Computed values

Q: What does LDA give for a neutral Mg monovacancy (V_Mg) (site 2 of 2) in Mg3Zn2O5 (magnesium zinc oxide) (C2/m, #12) (30 atoms per supercell, pure elements as reference)?
A: The formation energy is 7.78 eV.

Task: estimate the PBEsol result for neutral Ag on the Te site (Ag_Te) in InAgSTe (R3m, #160) (28 atoms per supercell, pure elements as reference).
Answer: formation energy 0.89 eV

Task: estimate the r²SCAN result for a neutral Y monovacancy (V_Y) in YInO3 (yttrium indium oxide) (R32, #155) (30 atoms per supercell, pure elements as reference).
Answer: formation energy 14.22 eV

Task: estimate the r²SCAN result for a neutral W monovacancy (V_W) (site 2 of 2) in WN (tungsten nitride) (P63/mmc, #194) (N-rich limit, 32-atom supercell) (remark: doubtful: it includes the strain energy of another functional's geometry).
Answer: formation energy -2.30 eV

Q: What does PBEsol give for a neutral N self-interstitial (N_i) in Al6P5N (P31m, #157) (36 atoms per supercell, pure elements as reference)?
A: The formation energy is 0.98 eV.

Q: What does MACE-MPA-0 (machine-learned potential) give for neutral Sn on the Se site (Sn_Se) in SnCdSeTe (R3m, #160) (28 atoms per supercell, pure elements as reference)?
A: The formation energy is 1.27 eV.

Task: estimate the SevenNet-l3i5 (machine-learned potential) result for neutral C in an interstitial position (C_i) in TaWMo2N4 (tantalum tungsten molybdenum nitride) (P3m1, #156) (32 atoms per supercell, pure elements as reference).
Answer: formation energy 3.03 eV

Q: What does LDA give for a neutral Se monovacancy (V_Se) (site 2 of 2) in Mo2S2SeTe (P3m1, #156) (36 atoms per supercell, pure elements as reference) (remark: doubtful: it includes the strain energy of another functional's geometry)?
A: The formation energy is 3.20 eV.

Task: estimate the PBE result for neutral Ta on the W site (Ta_W) in TaWC2 (tantalum tungsten carbide) (P-6m2, #187) (32 atoms per supercell, pure elements as reference) (remark: doubtful: it includes the strain energy of another functional's geometry).
Answer: formation energy -1.13 eV

Task: estimate the LDA result for a neutral Ge vacancy (site 2 of 3) in SiGe3S4Se4 (P1) (36-atom cell, from the pure elements).
Answer: formation energy 2.78 eV

Task: estimate the PET-OMat-S (machine-learned potential) result for neutral Ga on the Sb site (Ga_Sb) in CuAu-ordered Ga2AsSb (biaxially strained by +2.4% in the (001) plane, supercell of 32 atoms, pure-element chemical potentials).
Answer: formation energy 1.13 eV

Task: estimate the LDA result for a neutral I vacancy in Li2HgI4 (P-42m) (28-atom cell, from the pure elements) (remark: doubtful: it includes the strain energy of another functional's geometry).
Answer: formation energy 3.08 eV

Task: estimate the rSCAN result for neutral Ge on the Si site (Ge_Si) (next to 1 Ge and 3 Si) in Si7Ge (P-43m, #215) (Ge-rich limit, 32-atom supercell) (remark: doubtful: it includes the strain energy of another functional's geometry).
Answer: formation energy 0.02 eV

Task: estimate the PBE result for neutral Cu on the Be site (Cu_Be) in Be-Cu-Cd compound Be4CuCd (F-43m, #216) (24 atoms per supercell, pure elements as reference) (remark: doubtful).
Answer: formation energy -0.51 eV

Q: What does PBE give for a neutral Sb monovacancy (V_Sb) in half-Heusler PtYSb (24 atoms per supercell, pure elements as reference) (remark: doubtful: it includes the strain energy of another functional's geometry)?
A: The formation energy is 3.33 eV.

Q: What does LDA give for neutral O in an interstitial position (O_i) in ZrN (zirconium nitride) (P63/mmc, #194) (Zr-rich limit, 36-atom supercell) (remark: doubtful: it includes the strain energy of another functional's geometry)?
A: The formation energy is -1.72 eV.

Task: estimate the PBEsol result for a neutral Si vacancy in Pd2Si (Pnma) (24-atom cell, Pd-rich).
Answer: formation energy 0.13 eV

Q: What does LDA give for a neutral Sn monovacancy (V_Sn) (next to 3 Si and 1 Sn) in Sn3Si5 (tin silicide) (Amm2, #38) (Si-rich limit, 32-atom supercell) (remark: doubtful: it includes the strain energy of another functional's geometry)?
A: The formation energy is 2.27 eV.

Task: estimate the PBE result for a neutral Ti monovacancy (V_Ti) in ZrTiN2 (zirconium titanium nitride) (R-3m, #166) (32 atoms per supercell, pure elements as reference) (remark: doubtful: it includes the strain energy of another functional's geometry).
Answer: formation energy 3.50 eV

Task: estimate the PET-OMAD-S (machine-learned potential) result for a neutral Ag monovacancy (V_Ag) in Li-Ag compound Li3Ag (Fm-3m, #225) (Ag-rich limit, 32-atom supercell).
Answer: formation energy 0.79 eV

Task: estimate the AM05 result for a neutral H monovacancy (V_H) in alpha-NaH2N (Fddd, #70) (32 atoms per supercell, pure elements as reference) (remark: doubtful: it includes the strain energy of another functional's geometry).
Answer: formation energy 2.57 eV

Q: What does TPSS give for neutral H in an interstitial position (H_i) in cubic WO3 (W-rich limit, 32-atom supercell) (remark: doubtful: it includes the strain energy of another functional's geometry)?
A: The formation energy is 2.52 eV.

Task: estimate the PBEsol result for a neutral Hg monovacancy (V_Hg) (site 2 of 2) in Hg5In2Te8 (mercury indium telluride) (I-4m2, #119) (30 atoms per supercell, pure elements as reference) (remark: doubtful).
Answer: formation energy 0.82 eV

Task: estimate the r²SCAN result for a neutral Te monovacancy (V_Te) (site 3 of 4) in Zn3SeTe2 (P3m1, #156) (36 atoms per supercell, pure elements as reference).
Answer: formation energy 3.44 eV

Q: What does rev-vdW-DF2 give for a neutral Ge-on-Si antisite (next to 4 Si) in GeSi2 (I-4m2) (30-atom cell, Si-rich) (remark: doubtful: it includes the strain energy of another functional's geometry)?
A: The formation energy is -0.05 eV.

Task: estimate the MACE-MPA-0 (machine-learned potential) result for a neutral S monovacancy (V_S) in wurtzite CdS (P63mc, #186) (Cd-rich limit, 36-atom supercell).
Answer: formation energy 1.37 eV

Q: What does PET-OMAD-S (machine-learned potential) give for a neutral C monovacancy (V_C) (next to 4 Mo and 2 Nb) in NbMoC2 (niobium molybdenum carbide) (Pmm2, #25) (32 atoms per supercell, pure elements as reference)?
A: The formation energy is 1.37 eV.

Q: What does PBE+D3(BJ) give for a neutral Mo self-interstitial (Mo_i) in MoSSe (P3m1, #156) (36 atoms per supercell, pure elements as reference)?
A: The formation energy is 3.09 eV.

Q: What does PBE give for a neutral O monovacancy (V_O) in RbLuO2 (rubidium lutetium oxide) (R-3m, #166) (28 atoms per supercell, pure elements as reference)?
A: The formation energy is 6.40 eV.

Q: What does PBE give for neutral Al on the Sb site (Al_Sb) (next to 1 Al and 3 Ga) in Ga5AlSb6 (gallium aluminum antimonide) (P2, #3) (24 atoms per supercell, pure elements as reference) (remark: doubtful: it includes the strain energy of another functional's geometry)?
A: The formation energy is 1.49 eV.

Task: estimate the PBE result for a neutral In vacancy (site 3 of 3) in In3AlO6 (R3) (40-atom cell, from the pure elements).
Answer: formation energy 7.85 eV

Task: estimate the PBEsol result for neutral Nb on the vanadium site (Nb_V) in VNb2CN2 (I4/mmm, #139) (30 atoms per supercell, pure elements as reference).
Answer: formation energy -0.25 eV